Simulation summary

1. PtGeTe (P2_13, #198): r2SCAN calculated E_gap 0.37 eV
2. Na2GeO3 (Cmc2_1, #36): HSE06 calculated E_gap 4.92 eV
3. Sr2OsH6 (Fm-3m, #225): HSE06 calculated E_gap 3.68 eV
4. NaFeF4 (P2_1/c, #14): r²SCAN+U calculated E_gap 3.82 eV
5. Mg2GeSiN4 (I-42m, #121): HSE06 calculated E_gap 3.55 eV
6. PtGeSe (Pca2_1, #29): HSEsol calculated E_gap 1.00 eV
7. TlFe(BO3)2 (R-3, #148): HSE06 calculated E_gap 3.35 eV
8. Y2CuSe (R-3m, #166): HSE06 calculated E_gap 0.00 eV
9. YRh3B2 (P6/mmm, #191), no spin: r2SCAN calculated E_gap 0.00 eV
10. Li2CaSiO4 (I-42m): GW (G0W0@r²SCAN) calculated E_gap 8.63 eV
11. RhBO3 (R-3c, #167): r2SCAN calculated E_gap 1.58 eV
12. Dy3CrS6 (Pnnm, #58): HSE06 (remark: 4f levels left out) calculated E_gap 1.14 eV